{"compound": "InAl4As2Sb3", "space_group": "#8", "method": "HSE06", "average distance between As and its 4 nearest neighbours [Å]": 2.513}
{"compound": "Rb2KPdCl5F", "space_group": "#8", "method": "PBEsol", "DOS within ~0.4 eV of E_F [states/eV per atom]": 0.314, "shear modulus (VRH average) [GPa]": 4.95, "Hill Young's modulus E_H [GPa]": 13.75, "highest Gamma-point phonon wavenumber of the calculated cell [cm⁻¹]": 443.3, "alloy formation enthalpy from the I4/m parent compounds Rb2KPdF6 and Rb2KPdCl6 [meV per atom]": -4.815, "Voigt-Reuss-Hill Poisson ratio ν_VRH": 0.389}
{"compound": "RhNiCuSn", "space_group": "#216", "system": "same cell size and shape as RhNiCuGa", "method": "HSE06", "remark": "doubtful: the cells may be in different spin or electronic states, so their differences needn't come from the stated change", "net spin moment [μ_B/atom]": 0.11}
{"compound": "FrCsAt2", "space_group": "#123", "system": "(001) in-plane biaxial strain of -0.8%", "method": "optB86b-vdW", "strain energy [meV per atom]": 0.554, "mean in-plane normal stress in the tension-positive convention [GPa]": -0.209}
{"compound": "AgCu5", "space_group": "#123", "method": "BEEF-vdW", "theoretical E_g [eV]": 0.00}
{"compound": "Pb2TeBr2", "space_group": "#12", "method": "TASK", "theoretical E_g [eV]": 2.87}
{"compound": "Tl3H2Br", "space_group": "Immm", "system": "at 1.5 GPa", "method": "LDA", "remark": "without LO-TO splitting", "maximum zone-center phonon frequency (no LO-TO splitting) [cm⁻¹]": 853}
{"compound": "ScAuS2", "space_group": "#156", "method": "optB88-vdW", "lowest optical phonon frequency at Γ (imaginary shown as negative) [cm⁻¹]": -73.32}
{"compound": "SrCaAsCl", "space_group": "#160", "method": "PBEsol", "Θ_D (elastic) [K]": 242.2}
{"compound": "Ca4Sn2Te3Se3", "space_group": "#12", "method": "PET-OMat-S (machine-learned potential)", "enthalpy of formation [eV atom⁻¹]": -1.30}
{"compound": "MgZnSe2", "space_group": "R3m", "system": "at 3 GPa", "method": "PET-OMat-S (machine-learned potential)", "κ_l,avg (300 K) [W/(m·K)]": 11.53, "phonon thermal conductivity κ_ph in the plane normal to c at 300 K [W/(m·K)]": 11.92, "phonon thermal conductivity along the c-axis at 300 K [W/(m·K)]": 10.74, "directionally averaged lattice thermal conductivity at 300 K without isotope scattering [W/(m·K)]": 12.06}
{"compound": "PbSn3Te3Se", "space_group": "#38", "method": "SG4", "remark": "doubtful: the cells may differ in a second way, such as a distortion that only some of them made, so their differences needn't come from the stated change", "theoretical E_g [eV]": 0.00}
{"compound": "Ga2At3", "space_group": "#141", "system": "(110) in-plane biaxial strain of +0.75%", "method": "r2SCAN", "lowest optical phonon frequency at Γ (imaginary shown as negative) [cm⁻¹]": -47.83}
{"compound": "K2PtSeS", "space_group": "C2/c", "method": "rev-vdW-DF2", "enthalpy of formation [eV atom⁻¹]": -0.98}
{"compound": "Ca2In2S5", "space_group": "#164", "system": "(0001) in-plane biaxial strain of +0.8%", "method": "LDA", "theoretical direct gap E_g,dir [eV]": 0.420}
{"compound": "YIrPO", "space_group": "#129", "method": "rSCAN", "enthalpy of formation [eV atom⁻¹]": -2.19}
{"compound": "Co4GaSn3", "space_group": "#47", "method": "PBEsol", "DOS within ~0.4 eV of E_F [states/eV per atom]": 0.659, "spin polarisation of the electronic states near the Fermi level [%]": -31.87, "shear modulus (VRH average) [GPa]": 34.27, "Hill Young's modulus E_H [GPa]": 95.50, "highest Gamma-point phonon wavenumber of the calculated cell [cm⁻¹]": 237.2, "highest spin moment of any atom [Bohr magnetons]": 0.730}
{"compound": "ScZnAsO", "space_group": "#166", "method": "MACE-MPA-0 (machine-learned potential)", "remark": "without LO-TO splitting", "maximum zone-center phonon frequency (no LO-TO splitting) [cm⁻¹]": 462}
{"compound": "YCuTeS", "space_group": "Cm", "method": "r2SCAN", "bulk elastic modulus [GPa]": 64}
{"compound": "Ta3W2V", "space_group": "#123", "method": "r2SCAN", "ρ_calc [g/cm³]": 16.14, "nearest-neighbor distance averaged over all atoms [Å]": 2.771, "lattice constant a [Å]": 3.215, "lattice parameter c [Å]": 9.566, "average distance from the V site to its 8 nearest neighbors [Å]": 2.761}
{"compound": "Ca2PdNiZn", "space_group": "#44", "method": "PBEsol", "cell volume per atom [Å³/atom]": 19.6}
{"compound": "InAl2As3", "space_group": "#44", "system": "(001) in-plane biaxial strain of -2.4%", "method": "HSE06", "theoretical direct gap E_g,dir [eV]": 1.999, "strain energy [meV per atom]": 10.01, "mean in-plane normal stress in the tension-positive convention [GPa]": -2.769}
{"compound": "Ta2Mn3Si", "space_group": "#166", "method": "r2SCAN", "cell volume per atom [Å³/atom]": 13.4}
{"compound": "ScPt2Zn2Ga2", "space_group": "#166", "method": "PET-MAD-S 1.6 (machine-learned potential)", "shear modulus (VRH average) [GPa]": 37.84, "Hill Young's modulus E_H [GPa]": 102.2, "C11 [GPa]": 203.9, "C12 [GPa]": 107.8, "C13 [GPa]": 62.19, "C33 [GPa]": 164.6}